Simulation summary

1. Ca<sub>2</sub>I<sub>3</sub>Sn [P-3m1]: r²SCAN+rVV10 mass that the first step gives off as I 21.9 %